Calculated properties

Q: What does r2SCAN+rVV10 give for Nb3Se5Cl7 [P21/m]?
A: The mean Bader effective charge QB of Nb is 1.85 e, the mean Bader effective charge QB of Se is -0.28 e and the mean Bader effective charge QB of Cl is -0.60 e.

Q: What does r2SCAN give for TiVMo2 [F-43m]?
A: The mean Bader effective charge QB of Ti is 1.10 e, the mean Bader effective charge QB of V is 0.45 e and the mean Bader effective charge QB of Mo is -0.78 e.

Task: estimate the r2SCAN+U result for La4CuZnRh2O12 [P-1].
Answer: mean Bader effective charge QB of La 2.17 e, mean Bader effective charge QB of Cu 1.23 e, mean Bader effective charge QB of Zn 1.39 e, mean Bader effective charge QB of Rh 1.55 e and mean Bader effective charge QB of O -1.20 e

Task: estimate the r2SCAN+rVV10 result for ReBr4 [C2/m].
Answer: mean Bader effective charge QB of Re 1.31 e and mean Bader effective charge QB of Br -0.33 e